Calculated properties

When F6InNa2Sc (Fm-3m, No. 225) is calculated with r2SCAN meta-GGA, the calculated smallest direct gap is 2.672 eV.
We ran HSE06@PBE on LiGaAsCl (I212121) (+2% biaxial strain in the (010) plane) and found that its calculated smallest direct gap is 1.914 eV.